Within r²SCAN, CuPd$_{2}$CoGe$_{2}$ [Pmn2$_{1}$] is found to have a volume of 13.7 Å³/atom.
NiLiB [P2$_{1}$/c] was studied in r²SCAN, where its volume equals 10.5 Å³/atom.